First-principles data

Compound & Symmetry & Case & Functional & Remark & Isotropic HFCC of ⁸⁹Y [MHz] & Anisotropic ⁸⁹Y hyperfine parameter b (A∥ = a + 2b) [MHz] \\
\hline
bixbyite Y2O3 & - & substitutional aluminum on the yttrium site, charge +2, spin 1, on the Y site with 6 O at a mean 2.28 Å, about C2 symmetry, nucleus: Y with 6 O at 2.22 to 2.43 Å, 2.24 Å from the atom with the most spin, mean of 2 alike & DD-PBE0 on HSE06 geometries & the isotropic part lacks core polarization & 4.48 & 0.08 \\
monoclinic ZrO2 & No. 14 & defect pair of substitutional yttrium on the zirconium site and substitutional fluorine on the oxygen site, charge -1, spin 1/2, on the O site with 3 Zr at a mean 2.09 Å, about C1 symmetry, nucleus: Y with 6 O at 2.16 to 2.34 Å and 1 F at 2.24 Å, part of the defect, 4.24 Å from the atom with the most spin & HSE06 & hardly checked against measurements for such a metal; the isotropic part lacks core polarization & 0.05 & 0.02 \\